Simulation summary

1. MgO(100) (clean surface), surface Mg atom (bonded to 5 O, and to N of the adsorbate; 0.3 Å above the adsorbate-free surface's top heavy atom) beside the adsorbed product of the step SiMe3(NMe2) → SiMe3* + NMe2*, 0.71 nm⁻² coverage: PBEsol ΔSCF on r²SCAN+rVV10 geometries (remark: its lab check passed, but had no case like this; the product may have lower forms) core-level Mg 2p3/2 binding-energy shift (relative to the substrate's own line) 0.05 eV